Simulation summary

tetragonal SeSi6 [I-4m2, no. 119] by r²SCAN+rVV10 -> cell volume per atom 21.1 Å3/atom
triclinic Ga3LiMgSe6SiTe2 [P1, no. 1] by r²SCAN+rVV10 -> cell volume per atom 26.1 Å3/atom
triclinic CeHf3O8(001) slab [P1, no. 1] by DFT-r2SCAN -> surface energy per unit area 1.36 J/m²
TiNb2O7 [C2/m] by r²SCAN+U -> ΔH_f -3.06 eV per atom